DFT results

amorphous In-Zn mixed oxide with a molar In-to-Zn ratio of 1:3, O atom (bonded to 4 Zn at 1.89 to 1.96 Å), quenched structure 4, no defects
functional: LAK on r²SCAN geometries
remark: such values missed their lab check; a learned potential made the glass
nuclear quadrupole coupling constant C_Q of ¹⁷O: -0.68 MHz

reaction TaCp(CO)4(g) + 3/2 [Al(N(CH3)2)3]2(g) → Al3Ta(s) + CpH(g) + 9 CH3NCH2(g) + 4 CO(g) + 4 H2(g)
functional: rev-vdW-DF2
remark: this method missed its lab check, putting depositions too far uphill
electronic contribution to the reaction energy: 18.65 eV
Gibbs free energy of reaction at 200 °C and 1 bar partial pressure of each gas: 5.38 eV
Gibbs free energy of reaction at 300 °C and 1 bar partial pressure of each gas: 3.00 eV
Gibbs free energy of reaction at 400 °C and 1 bar partial pressure of each gas: 0.63 eV